Simulation summary

* Ti4PbC2Bi [#187]: linear response in PBEsol electron-phonon coupling strength 0.34
* Nd8Ti9O24S6 [#12]: r²SCAN heat of formation -3.23 eV/atom
* LaB2C4 [#15]: PBEsol, harmonic PBEsol frequency of the lowest zone-center optical mode (imaginary given as negative) -55 cm⁻¹, GGA-PBEsol frequency of the top Gamma-point phonon excluding the LO shift 1311 cm⁻¹, PBEsol frequency of the softest cell-doubling mode (negative values denote imaginary modes) -25 cm⁻¹, PBEsol frequency of the most unstable phonon mode (negative, or 0 if no mode is unstable) -55 cm⁻¹, maximum phonon frequency (PBEsol) 1317 cm⁻¹
* xenotime-type ScAsO4: GW (G₀W₀@r²SCAN) calculated E_gap 6.85 eV
* PdGeO3 [#51]: r²SCAN+rVV10 magnetization M 0.00 μB/atom
* Mg2Ga2O5 [#4]: r²SCAN magnetization M 0.00 μB/atom
* Mg2TaN3 [#71]: r²SCAN magnetization M 0.00 μB/atom
* LiAuAs2I8 [#5]: r²SCAN heat of formation -0.35 eV/atom
* Rb2LiCl3 [#129]: r²SCAN+rVV10 min ω_opt(Γ) 31 cm⁻¹, top of the phonon spectrum at Γ with the LO–TO correction applied 491 cm⁻¹, mean polar phonon frequency 46 cm⁻¹
* LaNiZnGe2 [I-4m2]: r²SCAN+rVV10 magnetization M 0.00 μB/atom
* CaCuI [#164]: r²SCAN root-mean-square band velocity at E_F 6.34 10⁵ m/s, difference between the maximum and minimum plasma frequencies (r2SCAN) 2.48 eV
* NaAuTe [#51]: r²SCAN low-frequency dielectric constant 11.9